Simulation summary

r2SCAN gives the oxygen interstitial in gallium nitride (minimum-energy configuration at every charge state) (remark: not checked against measurements) a relaxation volume (charge -2, Fermi level at the valence band top) of 10.6 Å³, a relaxation volume (charge -2, Fermi level at the conduction band bottom) of -0.8 Å³, a slope of the formation energy with tensile biaxial strain in the (001) plane (charge -2, Fermi level at the valence band top) of -125 meV/% and a slope of the formation energy with tensile strain under uniaxial stress along [100] (charge -2, Fermi level at the valence band top) of -42 meV/%. HSE06 gives the magnesium interstitial in bixbyite indium(III) oxide [Ia-3] (most stable configuration on the diffusion path) (remark: not checked against measurements) a relaxation volume (charge +2, Fermi level at the valence band top) of 7.2 Å³ and a relaxation volume (charge +2, Fermi level at the conduction band bottom) of 19.1 Å³. HSE06 predicts that an oxygen self-interstitial adjacent to an oxygen self-interstitial in quartz (silica) [P3221] (minimum-energy configuration at every charge state) (remark: depends on the cell's size; not checked against measurements) has a relaxation volume (charge 0) of 41.7 Å³. r2SCAN predicts that the oxygen interstitial adjacent to carbon incorporated on the nitrogen sublattice in β-silicon nitride (minimum-energy configuration at every charge state) (remark: not checked against measurements) has a relaxation volume (charge -1, Fermi level at the valence band top) of 4.1 Å³, a relaxation volume (charge -1, Fermi level at the conduction band bottom) of 1.8 Å³, a slope of the formation energy with tensile biaxial strain in the (001) plane (charge -1, Fermi level at the valence band top) of -11 meV/%, a slope of the formation energy with tensile strain under uniaxial stress along [100] (charge -1, Fermi level at the valence band top, minimum over orientations) of -34 meV/% and a slope of the formation energy with tensile strain under uniaxial stress along [100] (charge -1, Fermi level at the valence band top, maximum over orientations) of 45 meV/%. r2SCAN predicts that an oxygen vacancy defect in ordered Hf0.5Zr0.5O2 [Pc] (ordered alloy, ground-state structure in each charge state) (remark: not checked against measurements) has a relaxation volume (charge 0) of -2.0 Å³, a slope of the formation energy with tensile biaxial strain in the (001) plane (charge 0) of 9 meV/% and a slope of the formation energy with tensile strain under uniaxial stress along [100] (charge 0) of 10 meV/%. DD-r2SCAN predicts that Bi on Zr's site in monoclinic ZrO2 [P21/c] (in its lowest form at each charge) (remark: not checked against measurements) has a relaxation volume (charge +1, Fermi level at the valence band top) of 1.4 Å³, a relaxation volume (charge +1, Fermi level at the conduction band bottom) of 1.7 Å³, a slope of the formation energy with tensile biaxial strain in the (001) plane (charge +1, Fermi level at the valence band top) of 16 meV/% and a slope of the formation energy with tensile strain under uniaxial stress along [100] (charge +1, Fermi level at the valence band top) of 32 meV/%. r2SCAN predicts that the carbon interstitial in aluminum nitride (minimum-energy configuration at every charge state) (remark: not checked against measurements) has a relaxation volume (charge +2, Fermi level at the valence band top) of 12.8 Å³, a relaxation volume (charge +2, Fermi level at the conduction band bottom) of 26.3 Å³, a slope of the formation energy with tensile biaxial strain in the (001) plane (charge +2, Fermi level at the valence band top) of 1 meV/% and a slope of the formation energy with tensile strain under uniaxial stress along [100] (charge +2, Fermi level at the valence band top) of 0 meV/%. HSE06 predicts that C on N's site in Si2N2O [Cmc21] (in its lowest form at each charge) (remark: not checked against measurements) has a relaxation volume (charge +1, Fermi level at the valence band top) of 2.8 Å³, a relaxation volume (charge +1, Fermi level at the conduction band bottom) of 12.0 Å³, a slope of the formation energy with tensile biaxial strain in the (001) plane (charge +1, Fermi level at the valence band top) of 0 meV/% and a slope of the formation energy with tensile strain under uniaxial stress along [100] (charge +1, Fermi level at the valence band top) of 13 meV/%. DD-r2SCAN predicts that oxygen on a lattice site adjacent to germanium on a lattice site in carbon [Fd-3m] (minimum-energy configuration at every charge state) has a relaxation volume (charge -1, Fermi level at the valence band top) of 14.0 Å³, a relaxation volume (charge -1, Fermi level at the conduction band bottom) of 13.1 Å³, a slope of the formation energy with tensile biaxial strain in the (001) plane (charge -1, Fermi level at the valence band top, minimum over orientations) of -816 meV/%, a slope of the formation energy with tensile biaxial strain in the (001) plane (charge -1, Fermi level at the valence band top, maximum over orientations) of -600 meV/%, a slope of the formation energy with tensile strain under uniaxial stress along [110] (charge -1, Fermi level at the valence band top, minimum over orientations) of -597 meV/% and a slope of the formation energy with tensile strain under uniaxial stress along [110] (charge -1, Fermi level at the valence band top, maximum over orientations) of -65 meV/%. r2SCAN predicts that W on In's site next to a vacancy of In in InGaZnO4 [P2/m] (with its cations ordered, in its lowest form at each charge) (remark: not checked against measurements) has a relaxation volume (charge +1, Fermi level at the valence band top) of -0.5 Å³ and a relaxation volume (charge +1, Fermi level at the conduction band bottom) of 2.7 Å³. HSE06 gives interstitial C in rhombohedral LaAlO3 [R-3c] (in the lowest form on its migration path) (remark: rough, as the host's stress is far from linear; a rival form or path lies close; depends on the cell's size; not checked against measurements) a relaxation volume (charge +4, Fermi level at the valence band top) of 21.9 Å³ and a relaxation volume (charge +4, Fermi level at the conduction band bottom) of 16.1 Å³. DD-r2SCAN predicts that a boron vacancy defect in cubic boron nitride (minimum-energy configuration at every charge state) (remark: not checked against measurements) has a relaxation volume (charge -1, Fermi level at the valence band top) of 1.7 Å³, a relaxation volume (charge -1, Fermi level at the conduction band bottom) of 1.1 Å³, a slope of the formation energy with tensile biaxial strain in the (001) plane (charge -1, Fermi level at the valence band top, minimum over orientations) of -107 meV/%, a slope of the formation energy with tensile biaxial strain in the (001) plane (charge -1, Fermi level at the valence band top, maximum over orientations) of -51 meV/%, a slope of the formation energy with tensile strain under uniaxial stress along [110] (charge -1, Fermi level at the valence band top, minimum over orientations) of -96 meV/% and a slope of the formation energy with tensile strain under uniaxial stress along [110] (charge -1, Fermi level at the valence band top, maximum over orientations) of -12 meV/%. r2SCAN gives nitrogen incorporated on the oxygen sublattice adjacent to aluminum incorporated on the hafnium sublattice in m-hafnia (minimum-energy configuration at every charge state) (remark: not checked against measurements) a relaxation volume (charge +3, Fermi level at the valence band top) of 0.6 Å³ and a relaxation volume (charge +3, Fermi level at the conduction band bottom) of 3.2 Å³. r2SCAN gives a silicon-vacancy complex in α-tantalum (most stable configuration on the diffusion path) (remark: a rival form or path lies close; the same calculation in PBEsol missed its lab check) a relaxation volume of -13.9 Å³. DD-r2SCAN predicts that the nitrogen interstitial in alpha-aluminum oxide [R-3c] (minimum-energy configuration at every charge state) (remark: the same atoms are lower as another defect; a doubtful state; not checked against measurements) has a relaxation volume (charge -3, Fermi level at the valence band top) of 17.8 Å³, a relaxation volume (charge -3, Fermi level at the conduction band bottom) of -6.3 Å³, a slope of the formation energy with tensile biaxial strain in the (001) plane (charge -3, Fermi level at the valence band top) of -802 meV/%, a slope of the formation energy with tensile strain under uniaxial stress along [100] (charge -3, Fermi level at the valence band top, minimum over orientations) of -310 meV/% and a slope of the formation energy with tensile strain under uniaxial stress along [100] (charge -3, Fermi level at the valence band top, maximum over orientations) of -252 meV/%. r2SCAN gives one C atom captured by the N monovacancy in zirconium nitride [Fm-3m] (C adjacent to 6 Zr) (remark: rough, from a coarse k-mesh) a relaxation volume of 2.1 Å³. HSE06 predicts that a gallium vacancy defect adjacent to tin incorporated on the gallium sublattice in β-gallium(III) oxide [C2/m] (minimum-energy configuration at every charge state) (remark: not checked against measurements) has a relaxation volume (charge -2, Fermi level at the valence band top) of 8.1 Å³, a relaxation volume (charge -2, Fermi level at the conduction band bottom) of -6.8 Å³, a slope of the formation energy with tensile biaxial strain in the (001) plane (charge -2, Fermi level at the valence band top) of -27 meV/% and a slope of the formation energy with tensile strain under uniaxial stress along [100] (charge -2, Fermi level at the valence band top) of -92 meV/%. r2SCAN gives O_i diffusion in gold [Fm-3m] (at the top of the highest barrier on the 3D diffusion pathway, 6 Au neighboring O) (remark: rough, from a coarse k-mesh) a relaxation volume of 13.6 Å³. HSE06 gives aluminum incorporated on the magnesium sublattice in magnesium oxide (minimum-energy configuration at every charge state) (remark: not checked against measurements) a relaxation volume (charge +1, Fermi level at the valence band top) of -3.4 Å³, a relaxation volume (charge +1, Fermi level at the conduction band bottom) of 6.9 Å³, a slope of the formation energy with tensile biaxial strain in the (001) plane (charge +1, Fermi level at the valence band top) of 49 meV/% and a slope of the formation energy with tensile strain under uniaxial stress along [110] (charge +1, Fermi level at the valence band top) of 23 meV/%. HSE06 gives interstitial Cu in zinc-blende GaAs [F-43m] (in its lowest form at each charge) a relaxation volume (charge +1, Fermi level at the valence band top) of 10.0 Å³, a relaxation volume (charge +1, Fermi level at the conduction band bottom) of 28.7 Å³, a slope of the formation energy with tensile biaxial strain in the (001) plane (charge +1, Fermi level at the valence band top) of -52 meV/% and a slope of the formation energy with tensile strain under uniaxial stress along [110] (charge +1, Fermi level at the valence band top) of -25 meV/%. DD-r2SCAN gives tungsten incorporated on the silicon sublattice in 4H-silicon carbide (minimum-energy configuration at every charge state) (remark: not checked against measurements) a relaxation volume (charge 0) of 7.9 Å³, a slope of the formation energy with tensile biaxial strain in the (001) plane (charge 0) of -254 meV/% and a slope of the formation energy with tensile strain under uniaxial stress along [100] (charge 0) of -101 meV/%. r2SCAN predicts that the carbon interstitial in titanium [P63/mmc] (lowest-energy site, C coordinated by 6 Ti) (remark: rough, from a coarse k-mesh) has a relaxation volume of 7.7 Å³. HSE06 predicts that the carbon interstitial in zinc-blende Si0.5Ge0.5 (ordered alloy, ground-state structure in each charge state) (remark: not checked against measurements) has a relaxation volume (charge +1, Fermi level at the valence band top) of 10.8 Å³, a relaxation volume (charge +1, Fermi level at the conduction band bottom) of 8.0 Å³, a slope of the formation energy with tensile biaxial strain in the (001) plane (charge +1, Fermi level at the valence band top, minimum over orientations) of -150 meV/%, a slope of the formation energy with tensile biaxial strain in the (001) plane (charge +1, Fermi level at the valence band top, maximum over orientations) of 78 meV/%, a slope of the formation energy with tensile strain under uniaxial stress along [110] (charge +1, Fermi level at the valence band top, minimum over orientations) of -72 meV/% and a slope of the formation energy with tensile strain under uniaxial stress along [110] (charge +1, Fermi level at the valence band top, maximum over orientations) of 95 meV/%. r2SCAN predicts that a silicon antisite on the cobalt site in cobalt monosilicide [P213] has a relaxation volume (128-site supercell) of 5.3 Å³ and a Bader charge of the antisite Si atom of 0.26 e.